Calculated properties

## Si27C18O45H54 supercell representing low-k OSG (SiCOH) with 2 terminal methyls per 3 Si, reaction Si-CH3 + CH3OH → Si-OCH3 + CH4 of one molecule with one Si-CH3 bond, at one 1.85 Å bond picked as typical, with the attacked Si bonded to 3 O and 1 C, and the leaving C to 3 H and 1 Si at angles of 111°, 111° and 111° to the bond
r2SCAN+rVV10 results
remark: not checked against measurements; the glass is a bond-switching model
encounter complex energy relative to the infinitely separated molecule and glass: -0.45 eV

## organosilicate glass (SiCOH) with CH3/Si = 1/3 (Si30C10O55H30 model), reaction Si-O + HF → Si-F + H-O of one molecule with one Si-O bond, at one 1.61 Å bond picked as typical, with the attacked Si bonded to 4 O, and the leaving O to 2 Si at an angle of 132° to the bond
PBE0-D3(BJ) on r2SCAN+rVV10 geometries results
remark: not checked against measurements; the glass is a bond-switching model
encounter complex energy relative to the infinitely separated molecule and glass: -0.37 eV

## Si44N62H26 model of a-SiN:H with 20% hydrogen content, reaction Si-N + H2S → Si-SH + H-N of one molecule with one Si-N bond, at one 1.75 Å bond picked as typical, with the attacked Si bonded to 4 N, and the leaving N to 3 Si at angles of 112° and 124° to the bond
rev-vdW-DF2 on r2SCAN+rVV10 geometries results
remark: not checked against measurements; the glass is a bond-switching model
encounter complex energy relative to the infinitely separated molecule and glass: 0.91 eV

## hydrogenated amorphous silicon carbon nitride (SiCN:H) with 39 at.% H (model composition Si36N22C28H54), reaction Si-N + HCl → Si-Cl + H-N of one molecule with one Si-N bond, at one 1.77 Å bond picked for a low transition state, with the attacked Si bonded to 1 H, 1 N and 2 C, and the leaving N to 1 H and 2 Si at angles of 114° and 121° to the bond
r2SCAN+rVV10 results
remark: not checked against measurements; the glass is a bond-switching model
encounter complex energy relative to the infinitely separated molecule and glass: -0.39 eV

## amorphous Si3N4, reaction Si-N + H2 → Si-H + H-N of one molecule with one Si-N bond, at one 1.74 Å bond picked as typical, with the attacked Si bonded to 4 N, and the leaving N to 3 Si at angles of 93° and 145° to the bond
rev-vdW-DF2 on r2SCAN+rVV10 geometries results
remark: not checked against measurements; a learned potential made the glass
encounter complex energy relative to the infinitely separated molecule and glass: 1.25 eV

## amorphous Si40C44H60 (SiC:H, [H] = 42 at.%), reaction Si-H + NH3 → Si-NH2 + H2 of one molecule with one Si-H bond, at one 1.49 Å bond picked as typical, with the attacked Si bonded to 2 H and 2 C, and the leaving H to 1 Si
rev-vdW-DF2 on r2SCAN+rVV10 geometries results
remark: not checked against measurements; the glass is a bond-switching model
encounter complex energy relative to the infinitely separated molecule and glass: 0.01 eV

## Si28B6P4O75 model of BPSG with three B and two P for every 14 Si, reaction P=O + H2O → P(OH)-OH of one molecule with one P=O bond, at one 1.46 Å bond picked for a low transition state, with the attacked P bonded to 4 O, and the double bond's O to 1 P
r2SCAN+rVV10 results
remark: not checked against measurements; the glass is a bond-switching model
encounter complex energy relative to the infinitely separated molecule and glass: -0.22 eV

## MgAl2O4 in the amorphous state, reaction Mg-O + H2O → Mg-OH + H-O of one molecule with one Mg-O bond, at one 2.14 Å bond picked for a low product, with the attacked Mg bonded to 5 O, and the leaving O to 2 Al and 2 Mg at angles of 106°, 116° and 130° to the bond
r2SCAN on r2SCAN+rVV10 geometries results
remark: not checked against measurements; a learned potential made the glass; other bonds change too; the search is unsure in glasses with a metal; includes a lasting rearrangement of the glass
encounter complex energy relative to the infinitely separated molecule and glass: -0.16 eV

## amorphous SiOCN containing 11 atomic percent hydrogen (modeled as Si40O40N18C10H14), reaction Si-C + HF → Si-F + H-C of one molecule with one Si-C bond, at one 1.98 Å bond picked for a low product, with the attacked Si bonded to 3 O and 1 C, and the leaving C to 2 H and 2 Si at angles of 101°, 102° and 140° to the bond
r2SCAN+rVV10 results
remark: not checked against measurements; the glass is a bond-switching model
encounter complex energy relative to the infinitely separated molecule and glass: -0.53 eV

## GeO2 in the amorphous state, reaction Ge-O + HF → Ge-F + H-O of one molecule with one Ge-O bond, at one 1.76 Å bond picked for a low transition state, with the attacked Ge bonded to 4 O, and the leaving O to 2 Ge at an angle of 110° to the bond
r2SCAN on r2SCAN+rVV10 geometries results
remark: not checked against measurements; a learned potential made the glass; other bonds change too
encounter complex energy relative to the infinitely separated molecule and glass: -0.57 eV

## Al2O3 in the amorphous state, reaction Al-O + H2O → Al-OH + H-O of one molecule with one Al-O bond, at one 1.83 Å bond picked for a low transition state and for a low product, with the attacked Al bonded to 5 O, and the leaving O to 3 Al at angles of 118° and 148° to the bond
r2SCAN on r2SCAN+rVV10 geometries results
remark: not checked against measurements; a learned potential made the glass; other bonds change too; the search is unsure in glasses with a metal; includes a lasting rearrangement of the glass
encounter complex energy relative to the infinitely separated molecule and glass: -0.77 eV

## amorphous SiO2 with one OH group to six Si (modelled as Si36O75H6), reaction Si-OH + H2 → Si-H + H2O of one molecule with one Si-OH bond, at one 1.62 Å bond picked for a low transition state, with the attacked Si bonded to 4 O, and the leaving O to 1 H and 1 Si at an angle of 118° to the bond
rev-vdW-DF2 on r2SCAN+rVV10 geometries results
remark: not checked against measurements; the glass is a bond-switching model
encounter complex energy relative to the infinitely separated molecule and glass: 0.06 eV

## fluorinated silicate glass (SiOF) containing 7 at.% F (Si36F8O68 cell), reaction Si-O + H2 → Si-H + H-O of one molecule with one Si-O bond, at one 1.62 Å bond picked as typical, with the attacked Si bonded to 4 O, and the leaving O to 2 Si at an angle of 142° to the bond
r2SCAN+rVV10 results
remark: not checked against measurements; the glass is a bond-switching model
encounter complex energy relative to the infinitely separated molecule and glass: -0.13 eV

## organosilicate glass (SiCOH) with one methyl group to each Si (modelled as Si22C22O33H66), reaction Si-O + NH3 → Si-NH2 + H-O of one molecule with one Si-O bond, at one 1.65 Å bond picked for a low transition state and for a low product, with the attacked Si bonded to 3 O and 1 C, and the leaving O to 2 Si at an angle of 128° to the bond
r2SCAN on r2SCAN+rVV10 geometries results
remark: not checked against measurements; the glass is a bond-switching model
encounter complex energy relative to the infinitely separated molecule and glass: -0.04 eV

## amorphous SiBCN containing 8 atomic percent hydrogen (modeled as Si28B24N54C8H10), reaction B-N + H2O → B-OH + H-N of one molecule with one B-N bond, at one 1.44 Å bond picked for a low product, with the attacked B bonded to 2 N and 1 C, and the leaving N to 1 H and 2 B at angles of 104° and 114° to the bond
rev-vdW-DF2 on r2SCAN+rVV10 geometries results
remark: not checked against measurements; the glass is a bond-switching model; this glass's gap and easiest reactions may be those of defects
encounter complex energy relative to the infinitely separated molecule and glass: -0.14 eV

## TiO2 in the amorphous state, reaction Ti-O + H2O → Ti-OH + H-O of one molecule with one Ti-O bond, at one 1.77 Å bond picked as typical, with the attacked Ti bonded to 6 O, and the leaving O to 2 Ti at an angle of 155° to the bond
r2SCAN on r2SCAN+rVV10 geometries results
remark: not checked against measurements; a learned potential made the glass; other bonds change too; the search is unsure in glasses with a metal
encounter complex energy relative to the infinitely separated molecule and glass: 0.42 eV

## BSG (Si30B8O72, B:Si = 4:15), reaction Si-O + H2O → Si-OH + H-O of one molecule with one Si-O bond, at one 1.62 Å bond picked for a low transition state, with the attacked Si bonded to 4 O, and the leaving O to 2 Si at an angle of 149° to the bond
rev-vdW-DF2 on r2SCAN+rVV10 geometries results
remark: not checked against measurements; the glass is a bond-switching model
encounter complex energy relative to the infinitely separated molecule and glass: -0.09 eV

## amorphous Hf2Si2O5N2, reaction Si-N + NH3 → Si-NH2 + H-N of one molecule with one Si-N bond, at one 1.78 Å bond picked for a low transition state and for a low product, with the attacked Si bonded to 3 O and 1 N, and the leaving N to 3 Si at angles of 116° and 120° to the bond
r2SCAN on r2SCAN+rVV10 geometries results
remark: not checked against measurements; a learned potential made the glass; the search is unsure in glasses with a metal
encounter complex energy relative to the infinitely separated molecule and glass: 0.15 eV

## hydrogenated amorphous silicon, with 10% H (modelled as H12Si108), reaction Si-Si + H2O → Si-OH + H-Si of one molecule with one Si-Si bond, at one 2.35 Å bond picked as typical, with the attacked Si bonded to 4 Si, and the leaving Si to 4 Si at angles of 98°, 100° and 102° to the bond
r2SCAN+rVV10 results
remark: not checked against measurements; a learned potential made the glass; some cells of the glass have a lower form
encounter complex energy relative to the infinitely separated molecule and glass: 1.10 eV

## Si42C10O64 model of amorphous silicon oxycarbide containing 9 at.% carbon and no hydrogen, reaction Si-O + H2 → Si-H + H-O of one molecule with one Si-O bond, at one 1.68 Å bond picked for a low product, with the attacked Si bonded to 3 O and 1 C, and the leaving O to 2 Si at an angle of 125° to the bond
r2SCAN+rVV10 results
remark: not checked against measurements; the glass is a bond-switching model
encounter complex energy relative to the infinitely separated molecule and glass: -0.12 eV

## organosilicate glass (SiCOH) with CH2 as a quarter of its bridges (modelled as Si32C16O48H32), reaction Si-O + HF → Si-F + H-O of one molecule with one Si-O bond, at one 1.63 Å bond picked as typical, with the attacked Si bonded to 4 O, and the leaving O to 2 Si at an angle of 128° to the bond
r2SCAN+rVV10 results
remark: not checked against measurements; the glass is a bond-switching model
encounter complex energy relative to the infinitely separated molecule and glass: -0.46 eV

## phosphosilicate glass with one P to eight Si (modelled as Si32P4O74), reaction Si-O + HF → Si-F + H-O of one molecule with one Si-O bond, at one 1.62 Å bond picked for a low transition state, with the attacked Si bonded to 4 O, and the leaving O to 2 Si at an angle of 132° to the bond
PBE0-D3(BJ) on r2SCAN+rVV10 geometries results
remark: not checked against measurements; the glass is a bond-switching model
encounter complex energy relative to the infinitely separated molecule and glass: -0.53 eV

## SiOₓ (amorphous, x = 1.75, cell formula Si40O70), reaction Si-O + NH3 → Si-NH2 + H-O of one molecule with one Si-O bond, at one 1.63 Å bond picked as typical, with the attacked Si bonded to 3 O and 1 Si, and the leaving O to 2 Si at an angle of 144° to the bond
r2SCAN+rVV10 results
remark: not checked against measurements; the glass is a bond-switching model
encounter complex energy relative to the infinitely separated molecule and glass: -0.56 eV

## Si2N2O in the amorphous state, reaction Si-N + HF → Si-F + H-N of one molecule with one Si-N bond, at one 1.75 Å bond picked as typical, with the attacked Si bonded to 1 O and 3 N, and the leaving N to 3 Si at angles of 87° and 134° to the bond
PBE0-D3(BJ) on r2SCAN+rVV10 geometries results
remark: not checked against measurements; a learned potential made the glass
encounter complex energy relative to the infinitely separated molecule and glass: -0.47 eV

## SiOₓ (amorphous, x = 1.5, cell formula Si44O66), reaction Si-Si + H2O → Si-OH + H-Si of one molecule with one Si-Si bond, at one 2.31 Å bond picked as typical, with the attacked Si bonded to 1 O and 3 Si, and the leaving Si to 3 O and 1 Si at angles of 105°, 111° and 116° to the bond
r2SCAN on r2SCAN+rVV10 geometries results
remark: not checked against measurements; the glass is a bond-switching model
encounter complex energy relative to the infinitely separated molecule and glass: -0.45 eV

## GeS2 in the amorphous state, reaction Ge-S + H2O → Ge-OH + H-S of one molecule with one Ge-S bond, at one 2.15 Å bond picked for a low transition state, with the attacked Ge bonded to 3 S, and the leaving S to 2 Ge at an angle of 105° to the bond
rev-vdW-DF2 on r2SCAN+rVV10 geometries results
remark: not checked against measurements; a learned potential made the glass
encounter complex energy relative to the infinitely separated molecule and glass: -1.22 eV

## Si52N56H16 model of Si-rich a-SiN:H with 13% hydrogen content, reaction Si-N + HF → Si-F + H-N of one molecule with one Si-N bond, at one 1.71 Å bond picked as typical, with the attacked Si bonded to 1 H and 3 N, and the leaving N to 3 Si at angles of 115° and 118° to the bond
rev-vdW-DF2 on r2SCAN+rVV10 geometries results
remark: not checked against measurements; the glass is a bond-switching model
encounter complex energy relative to the infinitely separated molecule and glass: -0.03 eV

## amorphous As2Se3, reaction As-Se + H2O → As-OH + H-Se of one molecule with one As-Se bond, at one 2.4 Å bond picked for a low transition state and for a low product, with the attacked As bonded to 3 Se, and the leaving Se to 2 As at an angle of 86° to the bond
r2SCAN on r2SCAN+rVV10 geometries results
remark: not checked against measurements; a learned potential made the glass
encounter complex energy relative to the infinitely separated molecule and glass: 0.86 eV